PET-MAD-S 1.6 (machine-learned potential) gives Hf3ZrO8 (hafnium zirconium oxide) (P-42m) (ε_biax = +2% in the (001) plane) a volume of 11.5 Å³ per atom.
PET-OMat-S (machine-learned potential) predicts that Fe4C (iron carbide) (P-43m) has a volume of 11.1 Å³ per atom.
PBEsol predicts that L12 Cu3Au (Pm-3m) (remark: without LO-TO splitting) has a top optical phonon of 242 cm⁻¹.
PET-OMat-S (machine-learned potential) predicts that WMg2GeO6 (R3) has a volume of 11.6 Å³ per atom.
PBEsol predicts that CaNa2ZrS4 (Pc) has a calculated band gap of 1.72 eV.
PBEsol predicts that SrCaTi2O6 (Cmcm) (-2.25% biaxial strain in the (010) plane) has a volume of 11.2 Å³ per atom.
rev-vdW-DF2 gives CdI2-type hafnium diselenide a shear modulus (Hill average) of 25.79 GPa, a Young's modulus (Hill average) of 62.86 GPa, an elastic constant C11 of 126.4 GPa, an elastic constant C12 of 25.93 GPa and an elastic constant C13 of 10.48 GPa.
MACE-MPA-0 (machine-learned potential) gives HgZnSTe (R3m) an elastic constant C44 of 14.06 GPa, a Poisson's ratio (Hill average) of 0.332, a longitudinal speed of sound in a polycrystal of 3.298 km/s, a transverse speed of sound in a polycrystal of 1.654 km/s and an elastic Debye temperature of 181.3 K.